Simulation summary

Task: estimate the PBEsol ΔSCF on HSE06 geometries result for a Ge atom (bonded to 4 Si at 2.39 to 2.42 Å; 3.8 Å from the defect's centre; 6.2 Å into the Si0.75Ge0.25 from the other interface) at a Ge vacancy (charge -1; spin moment 1 μB; 7.6 Å into the Si0.75Ge0.25 from the interface) in a stack of coherently strained Si0.75Ge0.25 on (001) silicon (remark: atoms' shifts narrowly missed their lab check; one small model of the interface).
Answer: initial-state part of ΔE_B(Ge 2p) w.r.t. the mean E_B of interior sites in Si0.75Ge0.25 with the defect absent -0.25 eV and final-state contribution to the Ge 2p binding-energy shift relative to the mean line inside defect-free Si0.75Ge0.25 -0.04 eV